{"compound": "B1 magnesium selenide", "system": "(001) facet, 5.4 Å slab", "method": "r²SCAN", "electron affinity χ [eV]": 2.75}
{"compound": "InAs", "system": "(110) film, about 13 Å thick, with Sb for the outermost As", "method": "GGA-PBE", "electron affinity χ [eV]": 4.25}
{"compound": "zinc blende boron monophosphide", "system": "(110) facet, 11.2 Å slab", "method": "GGA-PBE", "electron affinity χ [eV]": 5.31}
{"compound": "PbSnO2", "space_group": "P4mm", "system": "sheet, 3 layers", "method": "rev-vdW-DF2", "remark": "doubtful", "electron affinity χ [eV]": 5.56}